First-principles data

DFT (LDA) run on cubic ZrI4 (zirconium tetraiodide) (P-43m, no. 215), ε_biax = -1% in the (001) plane finished: hole effective mass (harmonic mean over directions) = 0.934 mₑ, ΔE vs. the undeformed cell = 0.564 meV atom⁻¹, average in-plane stress (σxx + σyy)/2 (tensile > 0) = -0.175 GPa
GLLB-SC run on 6H-silicon carbide, ε_biax = +3% in the (0001) plane finished: hole effective mass (harmonic mean over directions) = 0.515 mₑ; vs experiment: SiC (6H, P63mc): hole mass 1 m_e (p-type, Hall measurements)
GLLB-SC run on Tl2As2SnS6 (P-3), -2.4% biaxial strain in the (0001) plane finished: hole effective mass (harmonic mean over directions) = 0.783 mₑ
DFT (LDA) run on rhombohedral ScSb3Se4Te2 (R3m, no. 160), +2% uniaxial deformation along [0001], cell otherwise fixed (remark: doubtful: the gap is so narrow that the bands may be inverted) finished: hole effective mass (harmonic mean over directions) = 0.144 mₑ
DFT-PBEsol run on CsRbSnFI5 (Imm2) (remark: doubtful) finished: hole effective mass (harmonic mean over directions) = 0.847 mₑ
DFT-PBE run on tetragonal Sn2CaPbO6 (P4/mmm, no. 123) (remark: doubtful) finished: hole effective mass (harmonic mean over directions) = 1.826 mₑ
PBE+D3(BJ) run on SnMoTeO8 (P3m1) (remark: doubtful) finished: hole effective mass (harmonic mean over directions) = 3.447 mₑ
DFT-r2SCAN run on tetragonal SrNa2SiS4 (I-42m, no. 121) finished: hole effective mass (harmonic mean over directions) = 1.254 mₑ
DFT-PBEsol run on tetragonal Zr2PbBaO6 (I4mm, no. 107) (remark: doubtful) finished: hole effective mass (harmonic mean over directions) = 1.108 mₑ
DFT (LDA) run on LuNbP2I2 (Pm) finished: hole effective mass (harmonic mean over directions) = 0.895 mₑ
DFT-PBEsol run on Cd2Zn3SeTe4 (R3m), -2.4% uniaxial strain along [1-100] finished: hole effective mass (harmonic mean over directions) = 0.213 mₑ, ΔE vs. the undeformed cell = 2.987 meV atom⁻¹, uniaxial stress (tension positive) = -1.282 GPa
DFT-PBEsol run on NaAuC2N2 (R-3), +1% biaxial strain in the (0001) plane (remark: doubtful) finished: hole effective mass (harmonic mean over directions) = 0.360 mₑ
DFT-r2SCAN run on monoclinic ordered Ge0.75Si0.25O2 (P2/m, no. 10), ε_biax = +1% in the (100) plane finished: hole effective mass (harmonic mean over directions) = 1.322 mₑ, ΔE vs. the undeformed cell = 2.460 meV atom⁻¹, average in-plane stress (σxx + σyy)/2 (tensile > 0) = 4.765 GPa
DFT-r2SCAN run on K2NiF4-type dicalcium silicate, ε_biax = -1% in the (110) plane (remark: doubtful) finished: hole effective mass (harmonic mean over directions) = 1.146 mₑ
DFT-PBE run on hexagonal ordered ScGa0.5Al0.5O3 (P-6m2, no. 187), +1.6% uniaxial deformation along [0001], cell otherwise fixed finished: hole effective mass (harmonic mean over directions) = 1.211 mₑ
DFT-r2SCAN run on tetragonal Tl2SiBrI5 (I4mm, no. 107) (remark: doubtful) finished: hole effective mass (harmonic mean over directions) = 0.838 mₑ
mBJ run on orthorhombic Al5B2P7 (Imm2, no. 44), ε_biax = +1.5% in the (001) plane finished: hole effective mass (harmonic mean over directions) = 0.392 mₑ
DFT-r2SCAN run on orthorhombic Ti2HfBa3O9 (Pmm2, no. 25), -1.6% uniaxial deformation along [010] (remark: doubtful) finished: hole effective mass (harmonic mean over directions) = 1.313 mₑ
DFT-r2SCAN run on trigonal Al2LuLaO6 (P-3m1, no. 164) finished: hole effective mass (harmonic mean over directions) = 1.775 mₑ
PW91 run on ZrOS (P213), +2.25% biaxial strain in the (001) plane finished: hole effective mass (harmonic mean over directions) = 0.666 mₑ
rSCAN run on TaNbS5 (Pmm2) finished: hole effective mass (harmonic mean over directions) = 1.534 mₑ
DFT-PBEsol run on tetragonal Ta2CaLi2O7 (I4/mmm, no. 139) finished: hole effective mass (harmonic mean over directions) = 1.577 mₑ
DFT-r2SCAN run on Sr2HfTiO6 (Pmm2) (remark: doubtful) finished: hole effective mass (harmonic mean over directions) = 1.323 mₑ
DFT-PBE run on orthorhombic SnTi2Ba3O9 (Cmmm, no. 65) (remark: doubtful) finished: hole effective mass (harmonic mean over directions) = 1.268 mₑ
mBJ run on AlGa2P3 (I-4m2), +3% biaxial strain in the (001) plane finished: hole effective mass (harmonic mean over directions) = 0.331 mₑ
DFT-PBE run on rhombohedral ordered In0.4Al0.6As (R3m, no. 160), (0001) biaxial strain, ε∥ = +3%, ε⊥ = 0 finished: hole effective mass (harmonic mean over directions) = 0.125 mₑ
AM05 run on monoclinic ordered Ta0.5Nb0.5VO5 (Pm, no. 6) finished: hole effective mass (harmonic mean over directions) = 2.425 mₑ
DFT-PBE run on Sr3Ti2SnO9 (P4/mmm), +4.5% biaxial strain in the (001) plane, other dimensions held (remark: doubtful) finished: hole effective mass (harmonic mean over directions) = 1.312 mₑ
DFT-PBE run on monoclinic ordered NaBiS1.5Te0.5 (Cm, no. 8), +0.8% uniaxial deformation along [100] finished: hole effective mass (harmonic mean over directions) = 0.721 mₑ, ΔE vs. the undeformed cell = 0.146 meV atom⁻¹, uniaxial stress (tension positive) = 0.305 GPa
DFT-PBEsol run on MoCrO6, 2D form finished: hole effective mass (harmonic mean over directions) = 1.160 mₑ
DFT-PBE run on monoclinic BiSbSe3 (Cc, no. 9), (100) biaxial strain, ε∥ = +2%, ε⊥ = 0 finished: hole effective mass (harmonic mean over directions) = 0.743 mₑ, ΔE vs. the undeformed cell = 2.975 meV atom⁻¹, average in-plane stress (σxx + σyy)/2 (tensile > 0) = 0.752 GPa
DFT-PBEsol run on orthorhombic ordered Zr0.25Hf0.75O2 (C222, no. 21) (remark: doubtful) finished: hole effective mass (harmonic mean over directions) = 1.093 mₑ